DFT results

With HSE06 on r²SCAN geometries, we obtain for an O atom (bonded to 1 In, 1 Ga and 1 Zn; 2.58 Å from the defect) at interstitial H (charge -1; as a hydroxyl; nearest metals Ga at 2.2 Å, Ga at 2.3 Å, Ga at 2.6 Å, Zn at 2.7 Å and Ga at 2.8 Å) in amorphous InGaZnO4 (cooled at 270 K/ps) (remark: such values missed their lab check; a learned potential made the glass; metals trap two of the electrons, and in HSE06 such forms are almost never as stable as charge +1; includes a lasting rearrangement of the glass) a ¹⁷O QCC (C_Q) of 4.43 MHz.